A Hg atom occupying a Ti lattice site in antiferrodistortive SrTiO<sub>3</sub> (net magnetization 1 μB (q = -1), 0 μB (q = -2)) was studied in r²SCAN (remark: one charge is never the lowest (negative U); depends on the cell's size; may include a distortion of the host itself), where its mass-weighted displacement ΔQ between the charge states (-1/-2) equals 7.11 amu^½ Å and its largest displacement of an atom between the charge states (-1/-2) equals 0.51 Å.
Within CCSD(T)//ωB97X-D3(BJ), the gas-phase dissociative ionization e⁻ + HfF4(CO) → HfF3(CO)⁺ + F + 2 e⁻ (remark: not checked against measurements) is found to have a thermochemical threshold energy at 0 K of 13.82 eV.
B on C's site next to Mg on Si's site in 4H-SiC [P63mc] (4H polytype, charge 0, spin 1/2, on the hexagonal site of Si and the quasi-cubic site of C, about C1 symmetry, nucleus: Si with 4 C at 1.86 to 1.89 Å, 1.86 Å from the atom with the most spin, the higher in isotropic coupling's size of 2 such) was studied in r²SCAN on HSE06 geometries (remark: this charge is never the stable one; the isotropic part lacks core polarization), where its isotropic ²⁹Si hyperfine coupling a equals 23.8 MHz and its axial ²⁹Si hyperfine coupling b (A∥ = a + 2b) equals -0.88 MHz.
Within rev-vdW-DF2, CHOH* scission to COH* + H* on Si-terminated ZrSi<sub>2</sub> (021) (axis convention c < a < b) (remark: this method missed its lab check) is found to have an activation barrier from the adsorbed reactant of 0.94 eV.
Ir_Ta substitutional defect in amorphous TaN (mean of the per-site values) was studied in r²SCAN (remark: not checked against measurements; a learned potential made the glass; only 1 site gave a value; sites were chosen for an easy hop of the host's atom), where its activation energy of the vacancy hop relative to Ta's own (barrier difference less binding) equals -0.59 eV.
Mo(acac)3* -> Mo(CH<sub>3</sub>C(O)CC(CH<sub>3</sub>)O)(acac)2* + H* on Mo(110), acac precoverage 1.1 per nm² (1.75 nm² cell, acac: acetylacetonate) was studied in harmonic transition-state theory on optB88-vdW//rev-vdW-DF2 (remark: the same calculation in rev-vdW-DF2 missed its lab check on clean surfaces' barriers; the layer rearranges into a higher form than its reference, and a lower one may exist; the search may have missed a lower arrangement of the layer; may be too fast, as any rise to the separated fragments isn't counted), where its log10 of the forward rate constant in s⁻¹ (200 °C) equals 10.4, its log10 of the forward rate constant in s⁻¹ (300 °C) equals 11.0, its log10 of the forward rate constant in s⁻¹ (400 °C) equals 11.4 and its log10 of the reaction probability per collision from the gas (300 °C, if the layer doesn't block it) equals 0.0.
Within r²SCAN+rVV10, the reaction Ga-O + CH3OH → Ga-OCH3 + H-O of one molecule with one Ga-O bond in InGaZnO<sub>4</sub> in the amorphous state (one scissile bond of 1.84 Å selected for a low-lying transition state, with 4 O around the target Ga and 3 Ga around the leaving O, whose other bonds are at 114° and 152° to it) (remark: a learned potential made the glass; the attacked bond doesn't fully break; a higher saddle may lie on the way) is found to have a theoretical gap of the cell at Γ (at the transition state) of 1.52 eV.
A Sb atom occupying a Zn lattice site in ZnTe [F-43m] (net magnetization 0 μB (q = +1), 1 μB (q = 0)) was studied in HISS (remark: such values missed their lab check), where its vertical emission energy if radiative (electron capture at charge +1) equals 0.35 eV, its vertical photoionization energy (electron release from charge 0) equals 1.87 eV, its vertical emission energy if radiative (hole capture at charge 0) equals 0.76 eV and its vertical photoionization energy (hole release from charge +1) equals 2.28 eV.
Within r²SCAN, polar o-HfO<sub>2</sub> co-doped on the cation sublattice with Si (6.25%) and Ti (6.25%) (mechanically free, single Hf<sub>28</sub>Si<sub>2</sub>Ti<sub>2</sub>O<sub>64</sub> SQS, monodomain, long axis as 1, polarization as 3, sign of P taken from the fluorite reference) (remark: not checked against measurements; the polar phase is strongly distorted) is found to have a piezoelectric constant d33,f of a clamped film (along c) of -8.75 pm/V.
An In atom (bonded to 6 O; 3.80 Å from the defect) at interstitial H (charge -1; as H on metal; nearest metals Zn at 1.6 Å, In at 2.3 Å, In at 2.6 Å, Zn at 3.7 Å and Ga at 3.7 Å) in a-In–Ga–Zn–O with cation ratio In:Ga:Zn = 3:1:1 was studied in LAK on r²SCAN geometries (remark: such values missed their lab check, which had only other elements; a learned potential made the glass; usually not the lowest form at this charge; includes a lasting rearrangement of the glass), where its quadrupole coupling C_Q of ¹¹⁵In equals -173 MHz.
Within r²SCAN ΔSCF on r²SCAN+rVV10 geometries, a C atom (in C5H5MgO3; bonded to H and 2 C; C-C 1.36 to 1.46 Å) of the adsorbed product of the step O-Mg(C5H5)* + O3 → O-Mg(C5H5O3)* (earlier: MgCp2 binds at O-H and loses Cp as CpH) on hydroxylated (111)-oriented MgO slab with 13.1 bridged OH groups per nm² (θ = 1.09 nm⁻²) (remark: its lab check passed, but had no case like this; the product may have lower forms) is found to have a core-level C 1s binding energy (from the vacuum level of the adsorbate-free surface, calibrated to one measured line) of 287.81 eV.
Within r²SCAN, an O atom (bonded to 3 Ga; 3.60 Å from the defect) at interstitial H (charge +1; as a hydroxyl; nearest metals Ga at 2.5 Å, Ga at 2.6 Å, Ga at 2.6 Å, Zn at 2.7 Å and In at 2.8 Å) in amorphous In-Ga-Zn oxide (In:Ga:Zn = 2:3:1) (remark: such values missed their lab check; a learned potential made the glass) is found to have a quadrupole coupling C_Q of ¹⁷O of 4.40 MHz and a field-gradient asymmetry η of 0.77.
Within RPBE ΔSCF on r²SCAN+rVV10 geometries, a Cl atom (bonded to Nb, and to Ru of the surface; one of 2 alike) of intact adsorbed NbCl5 on bare Ru(0001) (coverage 0.99 per nm²) (remark: not checked against measurements) is found to have a core-level Cl 2p3/2 binding-energy shift (relative to Cl bonded to Nb in gaseous NbCl5, a mean over 5 such atoms, after adding the adsorbate-free surface's work function) of -2.03 eV.
Within HSE06 on r²SCAN geometries, an O atom (bonded to 2 Ga and 1 Zn at 1.85 to 2.02 Å) in amorphous Ga-Zn oxide (Ga:Zn = 5:1) (defect-free, quenched sample 8) (remark: such values missed their lab check; a learned potential made the glass) is found to have a quadrupole coupling C_Q of ¹⁷O of 5.64 MHz.
strontium- and hafnium-codoped wurtzite AlN, with 12.5% and 12.5% of cation sites occupied, respectively (fully relaxed Al<sub>36</sub>Sr<sub>6</sub>Hf<sub>6</sub>N<sub>48</sub> supercell, one special quasi-random structure) was studied in r²SCAN+rVV10, where its static permittivity perpendicular to c (at fixed strain) equals 9.88 and its static permittivity along c (at fixed strain) equals 11.63.
Ta substituting for Al at the Σ3 (112)[1-10] symmetric tilt grain boundary in IrAl with the CsCl structure (one solute per 0.88 nm² of boundary area) was studied in RPBE (remark: not checked against measurements), where its Rice-Wang change in the work of separation per solute atom (negative if embrittling) (solute left where the cleavage finds it) equals 0.29 eV.
Ga on Al's site next to N on O's site in α-Al2O3 [R-3c] (charge 0, spin 1/2, about C1 symmetry, nucleus: O with 4 Al at 1.86 to 1.97 Å, 2.83 Å from the atom with the most spin) was studied in r²SCAN on HSE06 geometries, where its quadrupole coupling eQVzz/h of ¹⁷O equals 2.26 MHz and its net spin on the atom (in its Voronoi cell) equals 0.014 electrons.
Within LDA on r²SCAN+rVV10 geometries, free-standing rs-ZnO(110) (bulk space group Fm-3m, thickness of 10 cation layers) (2×2 slab, coverage of 3 H<sub>2</sub>O per 51 Å² on each face) (remark: not checked against measurements; sensitive to the arrangement of H) is found to have a magnitude of the difference between its faces' vacuum levels of 0.00 eV.
the exchange reaction RuOF<sub>4</sub>(g) + AlH(CH<sub>3</sub>)<sub>2</sub>(g) → RuH(O)F<sub>3</sub>(g) + Al(CH<sub>3</sub>)<sub>2</sub>F(g) was studied in PBE0-D3(BJ)//ωB97X-D3(BJ) (remark: not checked against measurements; a far lower saddle may exist), where its activation enthalpy at 298 K (from separated reactants, singlet path) equals -39.4 kJ/mol.
A surface Pd atom (bonded to 9 Pd, and to I of the adsorbate; level with the adsorbate-free surface's top heavy atom; one of 6 alike) beside reacted SiH2I2 (split into SiH (on Pd), H (on Pd) and 2 × I (on Pd)) on pristine Pd(111) (θ = 0.95 nm⁻²) was studied in r²SCAN+rVV10 (remark: other products may be lower), where its shortest bond length Pd-Pd equals 2.71 Å, its longest bond length Pd-Pd equals 2.88 Å and its bond length Pd-I (to the adsorbate) equals 2.68 Å.
An added O atom (bonded to 1 Al at 1.72 Å and 1 Ga at 1.81 Å with an angle of 137°; 0.7 Å into the In0.5Ga0.5As from the interface) at an As dangling bond (backed by one Al, one Ga and one In) with O in place of the As (charge 0; 0.7 Å into the In0.5Ga0.5As from the interface) in a stack of Al<sub>2</sub>O<sub>3</sub>-covered, arsenic-terminated In<sub>0.5</sub>Ga<sub>0.5</sub>As(001) was studied in r²SCAN ΔSCF on HSE06 geometries (remark: atoms' shifts narrowly missed their lab check; one small model of the interface; the alloy is an ordered stand-in; includes this model's interface dipole), where its core-level O 1s binding-energy shift (relative to the mean line inside the amorphous Al2O3 without the defect) equals -2.65 eV.
SiH2(NEt2)2 adsorbed on bare bixbyite In2O3(111) (non-dissociative adsorption, θ = 0.56 nm⁻²) was studied in HSE06-D3//r²SCAN+rVV10 (remark: not checked against measurements; at best metastable, as a reacted form is lower in r2SCAN+rVV10), where its adsorption energy (negative if bound) equals -2.24 eV.
Within r²SCAN, an O atom (bonded to 1 Ga and 3 Zn; 3.88 Å from the defect) at interstitial H (charge +1; as a hydroxyl; nearest metals Zn at 2.4 Å, Zn at 2.4 Å, Zn at 2.4 Å, Ga at 2.6 Å and Zn at 2.8 Å) in amorphous gallium zinc oxide with an atomic Ga:Zn ratio of 1:2 (remark: not checked against measurements; a learned potential made the glass; includes a lasting rearrangement of the glass; without the cell's charged background, about 0.2 eV higher per unit of positive charge; with the core hole its sign may differ) is found to have an initial-state O 1s binding-energy shift (relative to its element's mean in the defect-free film) of -0.14 eV and an initial-state O 1s binding-energy shift (relative to the same atom without the defect) of 0.06 eV.
Within ωB97M-V/SMD//B3LYP-D4, breaking of the Si-O bond of Si(OH)<sub>2</sub>F-OH by HF and HCl together in aqueous medium (3 additional explicit water molecules, 1 M preassociated etchant, associative pathway) (remark: this method missed its lab check) is found to have a gas-phase electronic part of the Gibbs energy barrier at 25 °C of -54.2 kJ/mol, a continuum solvation part of the Gibbs energy barrier at 25 °C of 26.3 kJ/mol, a zero-point part of the Gibbs energy barrier at 25 °C of 16.8 kJ/mol, a thermal enthalpy part of the Gibbs energy barrier at 25 °C of -2.6 kJ/mol and an entropic (-TΔS) part of the Gibbs energy barrier at 25 °C of 57.5 kJ/mol.
Within r²SCAN-D4/SMD//B3LYP-D4, aqueous Si–H bond cleavage in SiH<sub>3</sub>-H by H2O with the assistance of H<sub>3</sub>PO<sub>4</sub> (3 extra explicit H2O, [etchant] = 1 M, direct route, no adduct) (remark: this method missed its lab check) is found to have a Gibbs energy barrier at 25 °C (largest rise from the reactants or any minimum reached first) of 109.3 kJ/mol and a log10 of the Eyring rate per bond in s⁻¹ (25 °C, 1 mol/L of etchant) of -6.4.
Within rev-vdW-DF2, the band of the rock of SiH3 bonded to Si (2 modes per cell) at the reacting site after the step Si2H6(g) → Si2H5* + H* (at the two atoms of one dimer (bare Si and bare Si)) on clean Si<sub>0.5</sub>Ge<sub>0.5</sub>(001)-2×1 (lateral cell size 2.5 nm²) (remark: the product may have lower forms) is found to have a harmonic wavenumber (intensity-weighted mean) of 494 cm-1.
An Al atom occupying a Zr lattice site complexed with a N atom occupying an O lattice site in HfZrO<sub>4</sub> [Pc] (polar orthorhombic phase, Hf and Zr in alternate (001) planes, charge +1, spin 1/2, on the O site with 1 Hf and 2 Zr at a mean 2.11 Å, about C1 symmetry, nucleus: O with 1 Al at 1.92 Å and 2 Hf at 2.06 to 2.13 Å, 2.68 Å from the atom with the most spin) was studied in r²SCAN on HSE06 geometries, where its quadrupole coupling eQVzz/h of ¹⁷O equals 1.78 MHz and its net spin on the atom (in its Voronoi cell) equals 0.019 electrons.
Within RPBE on r²SCAN geometries, a Bi atom occupying a Si lattice site in IrSi [Pnma] (remark: not checked against measurements) is found to have a solution energy (against bulk Bi and bulk Si) of 2.82 eV.
the gas-phase dissociative electron attachment e⁻ + P(NH2)(OtBu)2 → P(NH2)(OtBu) + OtBu⁻ was studied in PBE0-D3(BJ)//ωB97X-D3(BJ) (remark: not checked against measurements), where its thermochemical threshold energy at 0 K equals 2.00 eV.
The reaction H2O(g) → O(surface) + H2(g) on clean GaAs(110) surface after uptake of 13.3 O atoms/nm² (lateral cell area of 1.35 nm²) was studied in r²SCAN+rVV10 (remark: this method missed its lab check on metals; a rebuilt layer, which a real surface needn't reach), where its mean reaction energy (from zero up to this coverage) equals -0.07 eV.
a wurtzite-phase Al<sub>0.86</sub>B<sub>0.14</sub>N(0001) layer between two iridium (111) contacts held at the same potential (MFM stack with abrupt interfaces, single-domain FE of 8 cation layers, lower-fraction cation in ordered zigzag chains, FCC iridium strained to the FE lattice) was studied in PBEsol on r²SCAN+rVV10 geometries (remark: the same calculation in HSE06 missed its lab check), where its electron barrier (interface that the polarization points away from) equals 3.04 eV, its electron barrier (interface that the polarization points toward) equals 2.44 eV, its hole barrier (interface that the polarization points away from) equals 1.33 eV and its hole barrier (interface that the polarization points toward) equals 1.94 eV.
Hf(C<sub>4</sub>H<sub>3</sub>O<sub>5</sub>)(OH)<sub>3</sub>²⁻ (aq) (octahedral, singlet, ligand bound by 1 alcohol O and 2 carboxyl O; ligand, in any protonation state: L-malate) was studied in B3LYP-D4/C-PCM with 12 explicit outer waters, where its mean bond length from Hf to the ligand's alcohol O equals 2.100 Å, its mean bond length from Hf to the ligand's carboxyl O equals 2.234 Å, its mean bond length from Hf to hydroxide equals 2.054 Å, its number of hydrogen bonds donated to the outer waters equals 2 and its number of hydrogen bonds accepted from the outer waters equals 9.